## (10-10) TaAu5 surface (#189), 4.3 Å film
GGA-PBEsol results
work function φ: 5.3 eV

## SnZnTe2 (P63mc), sheet, 3 layers
rVV10 results
remark: doubtful
work function φ: 5.7 eV

## (101) Ca5Zn4Ga surface (#123), 14.2 Å film
vdW-DF results
work function φ: 2.2 eV

## (001) Ag2Al surface (#15), 11.5 Å film
HSE results
work function φ: 4.6 eV